DFT results

compound & space group & functional & E$_{f}$ [eV per atom] \\
\hline
trigonal Re$_{3}$ON & P$\bar{3}$m1 & r2SCAN meta-GGA & -0.50 \\